Simulation summary

Task: estimate the r²SCAN result for intermetallic Mo$_{2}$Fe in I4/mcm.
Answer: resistivity times mean free path along worst axis 12.4 ×10⁻¹⁶ Ω m²

Task: estimate the r²SCAN result for C$_{2}$GeNiV$_{4}$ in P$\bar{6}$m2.
Answer: resistivity times mean free path along worst axis 41.1 ×10⁻¹⁶ Ω m²

Q: What does r²SCAN give for intermetallic Mg$_{2}$ZnAl$_{2}$ in C2/c?
A: The resistivity times mean free path along worst axis is 19.6 ×10⁻¹⁶ Ω m².

Task: estimate the r²SCAN result for RhAgZn2 in P4/mmm.
Answer: resistivity times mean free path along worst axis 20.2 ×10⁻¹⁶ Ω m²

Q: What does r2SCAN+U give for MgCr2O2(PO4)2 in Fddd?
A: The resistivity times mean free path along worst axis is 107 ×10⁻¹⁶ Ω m² and the spin polarisation of current is 100 %.

Task: estimate the r²SCAN result for barium ruthenium tin boride (BaRu$_{2}$Sn$_{2}$B) in P4/mmm.
Answer: resistivity times mean free path along worst axis 27.8 ×10⁻¹⁶ Ω m²

Q: What does r²SCAN give for niobium cobalt arsenide (Nb$_{4}$CoAs) in P4/mcc?
A: The resistivity times mean free path along worst axis is 34.4 ×10⁻¹⁶ Ω m².

Task: estimate the r²SCAN result for zirconium antimonide (Zr$_{11}$Sb$_{18}$) in I$\bar{4}$2d.
Answer: resistivity times mean free path along worst axis 268 ×10⁻¹⁶ Ω m²